Calculated properties

1. Ca$_3$Ga$_2$Sn$_2$ (Immm): r2SCAN shear modulus 30 GPa, Young's modulus 74 GPa
2. CuInO$_3$ (R3m), (01$\bar{1}$2) slab: r2SCAN surface energy 0.64 J/m2
3. AgAl$_2$La (R$\bar{3}$m), (0001) slab, slab: large: r2SCAN adsorption energy of H2O by r2SCAN -0.85 eV, adsorption energy of NH3 by r2SCAN -0.82 eV, adsorption energy of H2O less that of NH3 by r2SCAN -0.021 eV
4. CdIrO$_6$Sr$_2$ (P2$_1$/c): r2SCAN lead of the lowest order, collinear or not, over parallel spins 18 meV per magnetic atom